Simulation summary

* TiCl4 adsorbed on bare Ru(10-10), coverage 1.09 per nm², intact: r²SCAN+rVV10 shortest bond length between an Ti atom of the adsorbate and an Ru atom of the surface 2.51 angstrom, shortest bond length between an Cl atom of the adsorbate and an Ru atom of the surface 2.39 angstrom, largest Δd(Ti-Cl) on adsorption 0.348 angstrom